Computed values

With PET-MAD-S 1.6 (machine-learned potential), we obtain for NaAg₃I₄ (#215) (under biaxial strain of +1.5% in the (001) plane) an energy relative to the unstrained cell of 0.449 meV/atom and a mean in-plane stress, positive in tension of 0.105 GPa. With SevenNet-l3i5 (machine-learned potential), we obtain for HfSnGe₂O₈ (#35) (under biaxial strain of +2.4% in the (010) plane) an energy relative to the unstrained cell of 19.92 meV/atom and a mean in-plane stress, positive in tension of 11.26 GPa. Calculations on a two-dimensional structure of MoSe₂ (molybdenum diselenide) (-1% in-plane biaxial strain) with GFN1-xTB (tight binding) yield an energy relative to the unstrained cell of 1.953 meV/atom and a mean in-plane stress, positive in tension of -0.965 N/m. Calculations on zincblende cadmium sulphide (+2% strain applied along the [111] axis) with GGA-PBE yield an energy relative to the unstrained cell of 2.053 meV/atom and a uniaxial stress, positive in tension of 1.384 GPa. Calculations on Hf3Ti2N5 (R-3m) (-0.5% uniaxial strain along [11-20]) with MACE-MPA-0 (machine-learned potential) yield an energy relative to the unstrained cell of 0.290 meV/atom and a uniaxial stress, positive in tension of -1.714 GPa. With GFN1-xTB (tight binding), we obtain for SiSn (#216) (+1% strain applied along the [111] axis) an energy relative to the unstrained cell of 0.651 meV/atom and a uniaxial stress, positive in tension of 0.775 GPa. Calculations on Pd₂As (#36) (under biaxial strain of +0.75% in the (001) plane) with SevenNet-0 (machine-learned potential) yield an energy relative to the unstrained cell of 1.319 meV/atom and a mean in-plane stress, positive in tension of 0.419 GPa. Calculations on ScIn₂YN₄ (#156) (under biaxial strain of +1.5% in the (11-20) plane) with r²SCAN yield an energy relative to the unstrained cell of 3.472 meV/atom and a mean in-plane stress, positive in tension of 2.486 GPa. With GGA-PBE, we obtain for In2GaAlO6 (P-6m2) (+2% uniaxial strain along [0001]) an energy relative to the unstrained cell of 2.696 meV/atom and a uniaxial stress, positive in tension of 4.010 GPa. Calculations on SrC₂N₂S₂ (#15) (under biaxial strain of -1% in the (001) plane) with r²SCAN yield an energy relative to the unstrained cell of 0.885 meV/atom and a mean in-plane stress, positive in tension of -0.570 GPa. With PET-MAD-S 1.6+D3(BJ) (machine-learned potential), we obtain for MoWS₂Se₂ (#187) (under biaxial strain of -0.75% in the (0001) plane) an energy relative to the unstrained cell of 1.745 meV/atom and a mean in-plane stress, positive in tension of -2.041 GPa. With MACE-MPA-0 (machine-learned potential), we obtain for HfTiO₄ (hafnium titanate) (#7) (+2.4% strain applied along the [010] axis) an energy relative to the unstrained cell of 3.883 meV/atom and a uniaxial stress, positive in tension of 4.558 GPa. Calculations on LaScSi₂O₇ (#5) (under biaxial strain of +0.8% in the (010) plane) with PET-MAD-S 1.6+D3(BJ) (machine-learned potential) yield an energy relative to the unstrained cell of 1.183 meV/atom and a mean in-plane stress, positive in tension of 1.908 GPa. Calculations on TiSn3S6Se2 (Cm) (+1.2% biaxial strain in the (001) plane) with GGA-PBEsol yield an energy relative to the unstrained cell of 1.541 meV/atom and a mean in-plane stress, positive in tension of 0.955 GPa. Calculations on Ga₆AlP₂As₅ (#160) (+1% strain applied along the [0001] axis) with SevenNet-0 (machine-learned potential) yield an energy relative to the unstrained cell of 0.629 meV/atom and a uniaxial stress, positive in tension of 0.892 GPa. With MACE-MPA-0 (machine-learned potential), we obtain for AgGaSeTe (#9) (+2.4% biaxial strain in (001), no Poisson relaxation) an energy relative to the unstrained cell of 8.721 meV/atom and a mean in-plane stress, positive in tension of 1.916 GPa. Calculations on As₂S₃ (arsenic(III) sulfide) (#2) (-2.25% strain applied along the [100] axis) with MACE-MPA-0+D3(BJ) (machine-learned potential) (remark: doubtful: a label or description may not fit the structure that was computed) yield an energy relative to the unstrained cell of 1.361 meV/atom and a uniaxial stress, positive in tension of -0.838 GPa. With r²SCAN, we obtain for In₂GaSb₃ (#9) (under biaxial strain of +0.5% in the (010) plane) an energy relative to the unstrained cell of 0.462 meV/atom and a mean in-plane stress, positive in tension of 0.458 GPa. With PET-OMat-S (machine-learned potential), we obtain for Mn₂Ir₄HgGe (#166) (under biaxial strain of -3% in the (0001) plane) an energy relative to the unstrained cell of 27.66 meV/atom and a mean in-plane stress, positive in tension of -9.691 GPa. With GGA-PBE, we obtain for Ga₂AlSb₃ (#119) (shear strain of +0.75% between the [110] and [001] directions) an energy relative to the unstrained cell of 0.188 meV/atom and a shear stress of 0.270 GPa. Calculations on a sheet of RuOCl2 (-1% biaxial strain in its plane) with PET-MAD-S 1.6 (machine-learned potential) yield an energy relative to the unstrained cell of 3.358 meV/atom and a mean in-plane stress, positive in tension of -1.709 N/m. Calculations on MoFeCo₂P₂ (#189) (+3% strain applied along the [0001] axis) with r²SCAN (remark: doubtful) yield an energy relative to the unstrained cell of 8.027 meV/atom and a uniaxial stress, positive in tension of 7.234 GPa. With CHGNet 0.3.0+D3(BJ) (machine-learned potential), we obtain for YIn2Al2N5 (Cm) (-1% uniaxial strain along [010]) an energy relative to the unstrained cell of 0.364 meV/atom and a uniaxial stress, positive in tension of -0.954 GPa. Calculations on AuCuSn₂ (#156) (under biaxial strain of -3.6% in the (0001) plane) with r²SCAN (remark: doubtful) yield an energy relative to the unstrained cell of 30.43 meV/atom.